Computed values

LaMn2BSi2 (P4/mmm), Al substituting for Si, 1 in 8
functional: r²SCAN
remark: doubtful
substitution energy: 0.21 eV

PdTe2O5 (C2/c), Se substituting for Te, 1 in 8
functional: r²SCAN
substitution energy: 0.73 eV

orthorhombic Mn2FeCo (Pmm2), Re substitutional on Mn (Re_Mn) (next to 2 Co, 4 Fe and 6 Mn), substitution level 1/16
functional: GGA-PBEsol
substitution energy: 0.30 eV

orthorhombic SrO2 (Cmcm), K substitutional on Sr (K_Sr), substitution level 1/12
functional: r2SCAN+D3(BJ)
substitution energy: 4.08 eV

cubic TiAuAl (F-43m), Zr substitutional on Ti (Zr_Ti), substitution level 1/8
functional: r²SCAN
substitution energy: -0.28 eV

rhombohedral Al4C3 (R-3m), Sb substituting for Al (site 1 of 2), 1 in 28
functional: r²SCAN
substitution energy: 6.03 eV

tetragonal Ni9InSb2 (P4/mmm), Ga substitutional on In (Ga_In), substitution level 1/4
functional: PET-OMat-S (machine-learned potential)
substitution energy: -0.77 eV

cubic AgBC4N4 (P-43m), Ga substitutional on B (Ga_B), substitution level 1/4
functional: DFT-LDA
remark: doubtful: it includes the strain energy of another functional's geometry
substitution energy: 1.76 eV

monoclinic Cd3Zn4O7 (Cm), Al substitutional on Zn (Al_Zn) (site 3 of 4), substitution level 1/12
functional: DFT-LDA
remark: doubtful: it includes the strain energy of another functional's geometry
substitution energy: -3.58 eV

monoclinic Y2ScAlN4 (C2/m), Sr substitutional on Y (Sr_Y), substitution level 1/8
functional: MS-B86bl
remark: doubtful: it includes the strain energy of another functional's geometry
substitution energy: 3.86 eV

rhombohedral Ga2Al5P7 (R3m), Si substitutional on P (Si_P) (site 5 of 7), substitution level 1/21
functional: GGA-PBEsol
substitution energy: 2.62 eV

Mn2CoAl (F-43m), Li substituting for Co, 1 in 8
functional: r2SCAN+rVV10
remark: doubtful
substitution energy: 1.18 eV